Calculated properties

GaSb (space group P42/mnm); r2SCAN meta-GGA; volume: 30.5 Å³/atom
Hf3Rh2PdAl3 (space group P31m), neutral Hf-on-Al antisite, 27-atom cell, from the pure elements; r2SCAN meta-GGA; formation energy: 1.45 eV
CaGe2LaPd4 (11-20) surface (space group P-6m2, No. 187), 4.3 Å thick film; HSE06 hybrid DFT; calculated band gap: 0.00 eV
BiIn2S2Se2 (space group Imma, No. 74); SevenNet-0 (machine-learned potential); shear modulus (Hill average): 8.88 GPa; Young's modulus (Hill average): 25.08 GPa; highest zone-centre vibration of the computed cell: 209.3 cm⁻¹; Poisson's ratio (Hill average): 0.412; longitudinal speed of sound in a polycrystal: 3.284 km/s; transverse speed of sound in a polycrystal: 1.268 km/s
FeCo8 (space group I4/mmm), (100) surface, 14.8 Å film; DFT (PBEsol); calculated band gap: 0.00 eV
In2N3Sc (space group P-3m1, No. 164), Sc-site Mg, substitution level 1/4; DFT (PBEsol); substitution energy: 3.35 eV
Ti2Co3Al2 (space group R3m), (11-20) surface, 6.9 Å film; DFT (PBEsol) (remark: doubtful: the cells may differ in a second way, such as a distortion that only some of them made, so their differences needn't come from the stated change); surface energy: 1.67 J/m2
FeMnSi (space group P-62m, No. 189); DFT (PBEsol); transverse speed of sound in a polycrystal: 3.510 km/s; elastic Debye temperature: 518.6 K
NaCN4H3O (space group Pmma, No. 51), C-site B, substitution level 1/4; HSEsol; calculated widest gap near the Fermi level: 3.007 eV; calculated gap between filled and empty levels: 1.769 eV; net spin moment of the cell: 1 μB; largest spin moment on one atom: 0.149 μB
O12Y4Zr3 (10-11) surface (space group R-3, No. 148), 9.6 Å thick film; r2SCAN meta-GGA; calculated band gap: 4.17 eV
AlC2MgV4 (11-20) surface (space group P-6m2, No. 187), 4.4 Å thick film; DFT (PBEsol); density of states within about 0.2 eV of the Fermi level: 0.669 states/eV per atom
Au2BaCa3Cl2O4 (space group Pm, No. 6); HSE06 hybrid DFT; shear modulus (Hill average): 20.56 GPa; Young's modulus (Hill average): 54.75 GPa; energy of mixing from Ba2AuO2Cl and Ca2AuO2Cl in the R-3m structure: 31.21 meV/atom; Poisson's ratio (Hill average): 0.332; longitudinal speed of sound in a polycrystal: 3.939 km/s; transverse speed of sound in a polycrystal: 1.977 km/s
AuNiZn3 (space group P21/m, No. 11); HISS+SOC; calculated band gap: 0.00 eV
Zr2CoGe (space group P21/m), (001) surface, 6.9 Å film; r2SCAN meta-GGA; work function: 2.93 eV
AlInSe2 (space group Cc, No. 9), neutral Ar at an interstitial site, 32-atom supercell; HSE06 hybrid DFT; calculated widest gap near the Fermi level: 0.806 eV; calculated gap between filled and empty levels: 0.806 eV
AlGa3P2Sb2 (space group C2, No. 5), neutral missing Sb atom, 32-atom cell, chemical potentials of the pure elements; DFT (PBEsol); formation energy: 2.77 eV
Ni2Si2Zr (space group I4/mmm, No. 139), Si-site vanadium, substitution level 1/10; r2SCAN meta-GGA; density of states within about 0.4 eV of the Fermi level: 0.617 states/eV per atom
TiSnS4 (space group P21/c), (001) surface, 9.1 Å film; HSE06 hybrid DFT; calculated smallest direct gap: 1.037 eV
AlCoIrTi (110) surface (space group P4mm, No. 99), 4.3 Å thick film; HSE06 hybrid DFT; density of states within about 0.2 eV of the Fermi level: 0.532 states/eV per atom
BaCuSbSe3 (010) surface (space group P21/m, No. 11), 6.2 Å thick film; DFT (PBEsol); ionization potential: 4.17 eV
SrCaZnPAs (space group Cmc21), In substituting for Zn, 1 in 6; PET-MAD-S 1.6 (machine-learned potential); substitution energy: 0.55 eV
Cd4Te5Zn (space group Cm, No. 8); bond-order (force field); volume: 32.6 Å³/atom
HfLa2O5 (space group Cmcm, No. 63), La-site Zr, substitution level 1/8; DFT (PBEsol); substitution energy: 1.61 eV
AlGaPSb (space group Pm, No. 6); DFT-LDA; volume: 24.0 Å³/atom
RbBaBr3 (space group Pmmn), (100) surface, 9.8 Å film; HSE12s; ionization potential: 6.89 eV
Rb2Sb2Zr (space group Ibam, No. 72); PET-OMat-S (machine-learned potential); volume: 44.8 Å³/atom
Al4CuNbRu4 (010) surface (space group Amm2, No. 38), 6.3 Å thick film; r2SCAN meta-GGA; work function: 4.73 eV
Ni5Pt (space group P4/mmm, No. 123); r2SCAN+rVV10; magnetic moment: 0.66 μB/atom
Sb5ScSe3Te6 (space group Cm, No. 8), 2D sheet, 2-layer; r2SCAN+D3(BJ) (remark: doubtful); ionization potential: 5.22 eV
MgPtSn (space group P-62m, No. 189), Pt-site Ni (next to 3 Mg and 6 Sn), substitution level 1/9; M06-SX; density of states within about 0.4 eV of the Fermi level: 0.238 states/eV per atom
MoSe4Ta (space group Pmma, No. 51), 2D sheet, 4-layer; rVV10; work function: 5.58 eV
Nb3Si2 (space group P4/mbm); DFT-LDA (remark: doubtful: it includes the strain energy of another functional's geometry); formation energy: -0.68 eV/atom